With r²SCAN, we obtain for CoNi2Pt (space group I-4m2, tetragonal) a resistivity–mean free path product along the worst axis of 8.26 ×10⁻¹⁶ Ω m² and a current spin polarization of 51 %. Calculations on Nd2Ni7P4 (space group Pmn2_1, orthorhombic) with r²SCAN yield a resistivity–mean free path product along the worst axis of 34.9 ×10⁻¹⁶ Ω m². Calculations on LaRhH2 (space group P4/mmm, tetragonal) with r²SCAN yield a resistivity–mean free path product along the worst axis of 17.1 ×10⁻¹⁶ Ω m². With r²SCAN, we obtain for V2RuB2 (space group P4/mbm) a resistivity–mean free path product along the worst axis of 10.7 ×10⁻¹⁶ Ω m² and a current spin polarization of -23 %. Calculations on Mg6PdIn2 (space group P-62m, hexagonal) with r²SCAN yield a resistivity–mean free path product along the worst axis of 15.1 ×10⁻¹⁶ Ω m². Calculations on Ti4WPd3 (space group P4/mmm, tetragonal) with r²SCAN yield a resistivity–mean free path product along the worst axis of 23.0 ×10⁻¹⁶ Ω m². With r²SCAN, we obtain for Sr2Pd6As5 (space group I4/mmm) a resistivity–mean free path product along the worst axis of 19.3 ×10⁻¹⁶ Ω m². Calculations on Mn2PdN (space group Pmmn, orthorhombic) with r²SCAN yield a resistivity–mean free path product along the worst axis of 29.9 ×10⁻¹⁶ Ω m². With r²SCAN, we obtain for Nb6O13 (space group C2/m) a resistivity–mean free path product along the worst axis of 246 ×10⁻¹⁶ Ω m². Calculations on Sc2RhGe3 (space group Cm) with r²SCAN yield a resistivity–mean free path product along the worst axis of 23.5 ×10⁻¹⁶ Ω m². With r²SCAN, we obtain for Zr3Mn2Ni4 (space group P-1) a resistivity–mean free path product along the worst axis of 19.6 ×10⁻¹⁶ Ω m² and a current spin polarization of 48 %. Calculations on Hf2IrAl3 (space group P6_3/mmc, hexagonal) with r²SCAN yield a resistivity–mean free path product along the worst axis of 36.5 ×10⁻¹⁶ Ω m² and a current spin polarization of 3 %.